Simulation summary

We ran DD-r²SCAN on a C–vacancy defect pair (C_As–V_As) in aluminum arsenide (AlAs) (ground-state configuration in each charge state) (remark: the pair may not be bound; not checked against measurements) and found that its lowest principal value of the elastic dipole (positive if it expands the crystal) (charge -2, Fermi level at the valence band top) is -29.3 eV, its middle principal value of the elastic dipole (positive if it expands the crystal) (charge -2, Fermi level at the valence band top) is -27.7 eV and its highest principal value of the elastic dipole (positive if it expands the crystal) (charge -2, Fermi level at the valence band top) is -13.8 eV. When NH3 adsorbate on a fluorinated m-ZrO2(-111) slab, 18.0 F atoms/nm² (undissociated, 0.75 molecules/nm²) is calculated with r²SCAN+rVV10 (remark: not checked against measurements; the surface is metastable, as it has a lower form; a bond of the surface opens), the adsorption energy (negative if bound) is -1.35 eV. When gaseous AlMe2(SMe2) (name: (dimethyl sulfide)dimethylaluminium) is calculated with ωB97M-V//ωB97X-D3(BJ) (remark: not checked against measurements), the adiabatic ionization energy is 4.74 eV. We ran HSE06 on IrGa2 intermetallic (space group Cmcm) (r2SCAN-relaxed structure, a < c < b) and found that its mean Fermi velocity is 10.1 ×10⁵ m/s. We ran r²SCAN on an O atom (bonded to 2 In, 1 Ga and 1 Zn; to 1 In, 1 Ga and 1 Zn without the defect; 3.30 Å from the defect) at interstitial H (charge -1; as H on metal; nearest metals Zn at 1.6 Å, In at 2.1 Å, Ga at 2.7 Å, In at 2.8 Å and In at 3.3 Å) in amorphous multicomponent oxide with In, Ga and Zn cations in a mole ratio of 2:2:1 (remark: such values missed their lab check; a learned potential made the glass; usually not the lowest form at this charge; includes a lasting rearrangement of the glass) and found that its quadrupole coupling C_Q of ¹⁷O is 0.84 MHz and its field-gradient asymmetry η is 0.76. We ran transition-state theory on optB88-vdW//r²SCAN+rVV10 on tetrakis(dimethylamido)zirconium adsorbed on a full inhibitor layer of bis(dimethylamino)dimethylsilane (bound by SiMe2(NMe2)2 + H* → SiC4H12N* + C2H7N; 2.1 per nm²) on a-SiO2 (4.1 OH/nm²) (1.45 nm² supercell, gas pressure 10 Pa) (remark: not checked against measurements; one patch of a glass that a learned potential made; the slab has a lower form; with estimated vibrations) and found that its log10 of the equilibrium fractional coverage by the intact molecule, ignoring reactions (250 °C) is -6.3. When interstitial hydrogen in amorphous indium tin oxide (In:Sn = 9:1) (153-atom model no. 5) is calculated with r²SCAN (remark: a learned potential made the glass; not checked against measurements), the mean energy over all O sites, relative to the most stable form found (charge +1) is 0.75 eV and the standard deviation of the energy over all O sites (charge +1) is 0.37 eV. We ran r²SCAN on HSE06 geometries on a F–vacancy defect pair (F_C–V_Si) in 4H-SiC (space group P63mc) (4H polytype, charge +2, spin 3/2, on the hexagonal site of Si and the quasi-cubic site of C, about Cs symmetry, nucleus: Si with 4 C at 1.85 to 1.90 Å, 1.85 Å from the atom with the most spin, mean of 2 alike, the lower in isotropic coupling's size of 2 such) (remark: a state with opposed spins is lower; not HSE06's ground state) and found that its net spin on the atom (in its Voronoi cell) is 0.006 electrons.